First-principles data

(1 0 0)-oriented Al$_{4}$GaAs$_{3}$Sb$_{2}$ surface (#119), 6.2 Å film by DFT (r2SCAN) → surface energy per unit area 0.75 J/m²